Simulation summary

With HISS, we obtain for InCuAu₂ in Fm-3m, no. 225 (remark: doubtful: it includes the strain energy of another functional's geometry) an energy relative to the Pmmn phase of 5.10 meV per atom.